Calculated properties

r2SCAN+rVV10 predicts that iPrOH adsorbed on Si(110), with one H on each top Si atom (molecular adsorption, coverage 0.80 nm⁻²) has a minimum nonbonded O(ads)···Si(surf) distance of 3.29 Å.

transition-state theory on ωB97M-V//r2SCAN+rVV10 gives dicarbonyl(cyclopentadienyl)(ethyl)ruthenium adsorbed on hydroxylated monoclinic ZrO2(-111) with 4.5 bridging OH nm⁻² (at a gas pressure of 10 Pa, in a 1.33 nm² simulation cell) (remark: not checked against measurements) a lg θ_eq for molecular adsorption at 250 °C, with no reactions considered of -6.4.

B2GP-PLYP-D3(BJ)//ωB97X-D3(BJ) gives H⁻ formation from gaseous BHCl by electron-induced ion-pair dissociation, leaving BCl⁺ (remark: not checked against measurements) a thermochemical threshold at 0 K of 12.00 eV.

rev-vdW-DF2 predicts that CH3C(CH)(CH3)NH2* → CH3C(C)(CH3)NH2* + H* on Rh(111) (remark: not checked against measurements) has a ΔE_rxn (species adsorbed separately) of -0.30 eV.

r2SCAN+rVV10 gives a free monolayer of WSe2 (remark: a thin slab's edges, which may be those of its other face) a valence band maximum relative to vacuum of -5.35 eV and a conduction band edge energy on the absolute vacuum scale of -3.65 eV.

HSE predicts that Hf-site Au (Au_Hf) in baddeleyite-type hafnium dioxide (charge -2, spin 1/2, about C1 symmetry, nucleus: O with 4 Hf at 2.10 to 2.29 Å, 4.47 Å from the atom with the most spin) has a site-projected net spin of p character (PAW sphere) of 0.008 electrons.

RPBE on r2SCAN+rVV10 geometries predicts that one Ni atom on free-standing single-layer 1H-MoS2 with 3 vacant S columns around one ring (remark: not checked against measurements; assumes that the spin changes freely; leaving the opening costs more) has a ΔE‡ for passage through the sheet, relative to the landing site of 0.96 eV.

PBEsol + Boltzmann transport with electron-phonon scattering gives rock-salt hafnium(III) nitride [Fm-3m] (remark: the same calculation in r2SCAN missed its lab check) an intrinsic (phonon-limited) resistivity ρ at 295 K of 10.7 μΩ cm and an electron mean free path λ at 295 K, from the ρλ product and the phonon-limited resistivity of 6.03 nm.